DFT results

We ran DFT (PBEsol) on NiAs-type ScTe (shear strain of +0.75% between the [11̄00] and [112̄0] directions) (remark: doubtful) and found that its average Fermi velocity is 3.150 10⁵ m/s. We ran DFT (PBEsol) on PtTe₂ in P3̄m1 (under biaxial strain of +1% in the (0001) plane) (remark: doubtful) and found that its average Fermi velocity is 5.398 10⁵ m/s. When CeSn in Pm-3m is calculated with DFT (PBEsol), the average Fermi velocity is 1.090 10⁵ m/s, the spin polarisation near the Fermi level is 69.53 % and the maximum local spin moment is 0.944 μ_B. We ran DFT-LDA on CaZn in Cmcm (shear strain of +1.2% between the [100] and [010] directions) (remark: doubtful) and found that its average Fermi velocity is 4.210 10⁵ m/s. We ran rVV10 on CuSnBi in I4mm (remark: doubtful) and found that its average Fermi velocity is 7.932 10⁵ m/s. When LiPt₃ in Pm3̄m is calculated with HSE06 hybrid DFT (remark: doubtful), the average Fermi velocity is 8.308 10⁵ m/s. We ran LDA (VWN) on L12 VPt₃ ((001) in-plane biaxial strain of +3%, no out-of-plane cell relaxation) (remark: doubtful) and found that its average Fermi velocity is 2.312 10⁵ m/s. We ran AM05 on Ni2AuZn in I4/mmm and found that its average Fermi velocity is 2.901 10⁵ m/s.